Computed values

Crystal & Symmetry & Case & Functional & Formation energy [eV] \\
\hline
ordered Sn0.5Ge0.125Si0.375 & P1 & neutral Sn vacancy (VSn) (next to 2 Si and 2 Sn), vs. pure elements, 32 atoms/cell & MACE-MPA-0 (machine-learned potential) & 0.75 \\